Computed values

Calculations on a Pb dopant on a Ge site (Pb_Ge) (next to 6 Pd and 3 Sc) in ScPdGe [P31m, trigonal] (1 of 9 replaced) with PBEsol yield an energy of substitution of 1.4 eV. Calculations on CoFePtNi [P2/m, monoclinic] with HSE06 yield a DOS within ~0.4 eV of EF of 0.339 states/eV per atom, a spin polarisation near the Fermi level of -44.83 % and a highest spin magnetic moment among all atomic sites of 3.418 Bohr magnetons. With PBE0, we obtain for Li substituting for Bi in Bi2Si3O9 [P63/m] (1 in 4) a theoretical max. energy gap near EF of 2.863 eV and a theoretical HOMO-LUMO energy gap ΔEHL of 2.609 eV. Calculations on an Al dopant on a Mn site (Al_Mn) in AlB2-type MnB2 (1 of 8 replaced) with HSE06 (remark: not the ground state) yield a DOS within ~0.4 eV of EF of 0.227 states/eV per atom, a spin polarisation near the Fermi level of 8.35 %, a net spin magnetisation per cell of 27.73 Bohr magnetons and a highest spin magnetic moment among all atomic sites of 3.999 Bohr magnetons. Calculations on Zn2SnSe4 [P-42m, tetragonal] with revTPSS yield a volume of 25 Å³/atom. Calculations on Y3Au2Ga [P4/mmm, tetragonal] with PET-OMat-S (machine-learned potential) yield a VRH shear modulus G of 30.34 GPa, a Young's modulus (Voigt–Reuss–Hill average) of 80.12 GPa, an elastic stiffness coefficient c11 of 101.5 GPa, an elastic stiffness coefficient c12 of 64.02 GPa, an elastic stiffness coefficient c13 of 56.92 GPa and an elastic stiffness coefficient c33 of 109.6 GPa. With r2SCAN, we obtain for a Mg dopant on a Ca site (Mg_Ca) in SrCa2As2 [P-3m1, trigonal] (1 of 12 replaced) an energy of substitution of 0.8 eV. With PBE0, we obtain for a neutral Zn-on-Cr antisite defect (Zn_Cr) in ScZnCrO4 [Imma, orthorhombic] (cell size N_atoms = 28) a theoretical HOMO-LUMO energy gap ΔEHL of 2.144 eV, a net spin magnetisation per cell of 2 Bohr magnetons and a highest spin magnetic moment among all atomic sites of 2.607 Bohr magnetons.